{"formula": "Al4Sb3As", "sg": "P-43m", "case": "point defect Cd_Al, ordered alloy", "xc": "DD-RSH-CAM", "nearest-neighbour Cd–As distance, charge state 0 [Å]": 2.62, "Cd dopant offset from the lattice site at q = 0 [Å]": 0.13, "nearest-neighbour Cd–As distance, charge state -1 [Å]": 2.65, "Cd dopant offset from the lattice site at q = -1 [Å]": 0.03}
{"formula": "luzonite Ga3AlAs4", "sg": "P-43m", "case": "point defect Cd_Al, ordered alloy", "xc": "r2SCAN", "nearest-neighbour Cd–As distance, charge state 0 [Å]": 2.57, "Cd dopant offset from the lattice site at q = 0 [Å]": 0.03, "nearest-neighbour Cd–As distance, charge state -1 [Å]": 2.58, "Cd dopant offset from the lattice site at q = -1 [Å]": 0.01}